Computed values

| formula | case | functional | remark | transition level below conduction band (0/-1) [eV] | transition level above valence band (0/-1) [eV] |
|---|---|---|---|---|---|
| N_O in a-InGaZnO4 | at an O site originally bonded to Ga at 1.89 Å, Zn at 1.95 Å, In at 2.12 Å | HISS | a learned potential made the glass; not checked against measurements, and a related check on crystals missed; a single hole may be bound too weakly; one site in one model | 1.14 | 2.16 |